Computed values

| Crystal | System | Method | Remark | In 3d XPS binding energy shift vs. the mean over In atoms in the defect-free film [eV] |
|---|---|---|---|---|
| low-density non-crystalline InGaZnO4 (mass density 4.75 g/cm³) | In atom (neighbours O at 2.10, 2.14, 2.27 and 2.44 Å; H at 1.78 Å; nearest metal Ga at 3.27 Å; 1.78 Å from the defect) at an O vacancy holding one H (charge -1; as H on metal; the missing O was bonded to 3 In; nearest metals In at 2.0 Å, In at 2.6 Å, In at 2.9 Å, Zn at 3.1 Å and In at 3.6 Å) | LAK ΔSCF on r2SCAN geometries | not checked against measurements; a learned potential made the glass; metals trap two of the electrons, and in HSE06 such forms are almost never as stable as charge +1; without the cell's charged background, about 0.2 eV higher per unit of positive charge | 0.36 |